Simulation summary

## InGaZnO4 [R3m]
hybrid DFT (HSE06) results
computed energy gap: 2.96 eV
experiment: InGaZnO4 (R-3m): band gap = 3.5 eV (single crystal)

## ordered SnS0.2Te0.8 [#44], at 8 GPa
hybrid DFT (HSE06) results
computed energy gap: 0.00 eV

## MnCoPt2Ni2 [#3]
PBEsol+DMFT results
computed energy gap: 0.00 eV

## Mn3Cu2Zn3 [#71]
DFT (LDA) results
computed energy gap: 0.00 eV

## UTcC2 [#62], +1.5% shear strain between [001] and [100]
HSE12 results
computed energy gap: 0.00 eV

## ScBiO3 [#9], at 5 GPa
hybrid DFT (HSE06) results
computed energy gap: 3.70 eV

## C40 molybdenum disilicide, +1.6% biaxial strain in the (10-10) plane
rSCAN results
computed energy gap: 0.16 eV

## Ag2CdSnS4 [#40], on the lattice of Ag2ZnSnS4
GW (G0W0 from HSE06) results
computed energy gap: 1.23 eV

## Mg2CuScS4 [#38]
DFT (r2SCAN) results
computed energy gap: 0.61 eV

## diarsenic trioxide [#160], -2% uniaxial strain along [1-100]
r2SCANh results
computed energy gap: 4.51 eV
experiment: unstrained As2O3 (phase not stated): band gap = 4.0 eV (approximate value)

## Ta4B3P [R-3m]
DFT (r2SCAN) results
computed energy gap: 0.00 eV

## alpha-tungsten monoboride, +4.5% uniaxial strain along [100], other dimensions held
r2SCAN+rVV10 results
computed energy gap: 0.00 eV
experiment: unstrained WB (I41/amd): band gap = 0 eV (a metal, no gap)

## Rb2NiF5 [#123], spins ferromagnetic
hybrid DFT (HSE06) results
computed energy gap: 2.69 eV

## ordered GeS0.25Te0.75 [#160]
hybrid DFT (HSE06) results
computed energy gap: 0.42 eV

## C4H6S4 [#14]
r2SCAN+D3(BJ) results
computed energy gap: 1.07 eV

## Pb3Ti2SnO9 [Cm], -4.5% uniaxial strain along [001]
HSEsol results
computed energy gap: 3.42 eV

## Co4IrPtNi2Al8 [#42], on the lattice of Ru4IrPtNi2Al8
DFT-PBEsol results
computed energy gap: 0.00 eV

## Ti2Cu2GeSiSb2 [#115], on the lattice of Zr2Cu2GeSiSb2
hybrid DFT (HSE06) results
computed energy gap: 0.00 eV

## NbPt3 [I4/mmm], +2.4% biaxial strain in the (001) plane
hybrid DFT (HSE06) results
computed energy gap: 0.00 eV

## Co3Pb2Al [#139], on the lattice of Co3Ga2Al
DFT-PBEsol results
computed energy gap: 0.00 eV

## RuPd3Pt2Si3 [Amm2]
DFT-PBEsol results
computed energy gap: 0.00 eV

## Cs2RbKCd4P4 [#12], -2% biaxial strain in the (010) plane
hybrid DFT (HSE06) results
computed energy gap: 1.02 eV

## Y4HfRh5 [#123], +1.5% uniaxial strain along [001]
DFT-PBEsol results
computed energy gap: 0.00 eV

## PbCd2S3 [#15]
r2SCAN50 results
computed energy gap: 3.25 eV